{"formula": "Ca₂Pd₂Hg", "sg": "Immm, #71", "xc": "r2SCAN meta-GGA", "width of the hyperbolic region [eV]": 0.00, "⟨ε_2^inter⟩ (800–2500 nm)": 18}
{"formula": "YMg₃Ir", "sg": "P2₁/m, #11", "xc": "r2SCAN meta-GGA", "width of the hyperbolic region [eV]": 0.00, "⟨ε_2^inter⟩ (800–2500 nm)": 43}
{"formula": "SrNiSn3", "sg": "I4mm", "xc": "r2SCAN meta-GGA", "width of the hyperbolic region [eV]": 0.00, "⟨ε_2^inter⟩ (800–2500 nm)": 35}
{"formula": "Mg₃PdPt", "sg": "Cmcm, #63", "xc": "r2SCAN meta-GGA", "width of the hyperbolic region [eV]": 0.00, "⟨ε_2^inter⟩ (800–2500 nm)": 36}
{"formula": "niccolite (nickel monoarsenide)", "xc": "r2SCAN meta-GGA", "width of the hyperbolic region [eV]": 0.00, "⟨ε_2^inter⟩ (800–2500 nm)": 34}
{"formula": "CaGaSi", "sg": "P-6m2, #187", "xc": "r2SCAN meta-GGA", "width of the hyperbolic region [eV]": 0.13, "⟨ε_2^inter⟩ (800–2500 nm)": 9.3}
{"formula": "YCu₂Al", "sg": "P6₃/mmc, #194", "xc": "r2SCAN meta-GGA", "width of the hyperbolic region [eV]": 0.00, "⟨ε_2^inter⟩ (800–2500 nm)": 24}
{"formula": "MgNiIr₂", "sg": "C2/m, #12", "xc": "r2SCAN meta-GGA", "width of the hyperbolic region [eV]": 0.00, "⟨ε_2^inter⟩ (800–2500 nm)": 51}
{"formula": "Nd₂BiO₂", "sg": "I4/mmm, #139", "xc": "r2SCAN meta-GGA", "width of the hyperbolic region [eV]": 1.79, "⟨ε_2^inter⟩ (800–2500 nm)": 1.1}
{"formula": "Mg₄NiIn", "sg": "C2/c, #15", "xc": "r2SCAN meta-GGA", "width of the hyperbolic region [eV]": 0.00, "⟨ε_2^inter⟩ (800–2500 nm)": 57}
{"formula": "CaLaY2", "sg": "R-3m", "xc": "r2SCAN meta-GGA", "width of the hyperbolic region [eV]": 0.00, "⟨ε_2^inter⟩ (800–2500 nm)": 43}
{"formula": "Y3Mg3Ag2Ga", "sg": "P-62m", "xc": "r2SCAN meta-GGA", "width of the hyperbolic region [eV]": 0.00, "⟨ε_2^inter⟩ (800–2500 nm)": 35}